Computed values

Task: estimate the GGA-PBEsol result for the (11-20) surface of Mo2Ru3Ni in P-6m2 (8.2 Å film).
Answer: surface energy 2.87 J/m²

Q: What does optPBE-vdW give for the (11-20) Pt3Cu surface in R-3m, No. 166 (5.4 Å thick film) (remark: doubtful: it includes the strain energy of another functional's geometry)?
A: The surface energy is 2.02 J/m².

Q: What does r²SCAN give for the (11-20) surface of CaLa2P in R-3m (4.0 Å film)?
A: The surface energy is 0.80 J/m².

Task: estimate the PET-OMAD-S (machine-learned potential) result for the (100) Sr3Cu2Ga7 surface in C2/m, No. 12 (4.6 Å thick film).
Answer: surface energy 0.74 J/m²

Task: estimate the LDA result for the (110) MnFe2Ge surface in F-43m, No. 216 (6.0 Å thick film) (remark: doubtful: it includes the strain energy of another functional's geometry).
Answer: surface energy 2.60 J/m²

Q: What does LDA give for the (110) MgZrNi2Bi2 surface in I-42d, No. 122 (6.6 Å thick film) (remark: doubtful: it includes the strain energy of another functional's geometry)?
A: The surface energy is 1.39 J/m².

Q: What does SevenNet-l3i5+D3(BJ) (machine-learned potential) give for the (100) Mg4NiO5 surface in C2/m, No. 12 (8.6 Å thick film)?
A: The surface energy is 3.36 J/m².

Task: estimate the r²SCAN result for the (11-20) Ir3Pt surface in R-3m, No. 166 (8.2 Å thick film).
Answer: surface energy 2.80 J/m²

Q: What does GGA-PBEsol give for the (100) NaAgF2 surface in C2/m, No. 12 (13.6 Å thick film)?
A: The surface energy is 0.20 J/m².

Q: What does LDA give for the (10-10) MoVC2 surface in P-3m1, No. 164 (7.4 Å thick film)?
A: The surface energy is 2.45 J/m².

Task: estimate the HISS result for the (110) Ru5Pt4 surface in I4/mmm, No. 139 (11.5 Å thick film) (remark: doubtful: it includes the strain energy of another functional's geometry).
Answer: surface energy 2.62 J/m²

Task: estimate the r²SCAN+SOC result for the (010) SrLaCuSe3 surface in P21/m, No. 11 (6.2 Å thick film) (remark: doubtful: it includes the strain energy of another functional's geometry).
Answer: surface energy 0.79 J/m²